Simulation summary

At the r2SCAN+rVV10 level, Sr-terminated SrHfO3(101) covered by CuZn(110) shows an interface spacing of 2.57 Å.
At the r2SCAN+rVV10 level, PbWO4(101) covered by TiN(001) shows an interface spacing of 2.16 Å.